Simulation summary

[RPBE//r2SCAN+rVV10] initially unpassivated GaAs(110) with chlorine adsorbed to an areal density of 5.9 atoms/nm², removal of one surface atom as GaCl3(g), 1.35 nm² surface cell (remark: not checked against measurements; a rebuilt layer, which a real surface needn't reach; an upper bound): lowest-energy removal cost among the sites examined, any ligands taken off the surface = 2.54 eV
[PBEsol + Landauer transport] interface between fcc Rh(111) and B20-type CoSi(001), sequence from the lowest layer up, 15:5 near-coincidence of surface cells, strains within 1.6%, 3° rotation between one crystal's close-packed rows and the next's (remark: the same calculation in r2SCAN missed its lab check on sharp joins of pure metals; an idealized interface; sensitive to the cell, as the crystal has few channels; its magnetic state is unsure): AR_↑ = 34.4 fΩ m², AR_↓ = 34.4 fΩ m²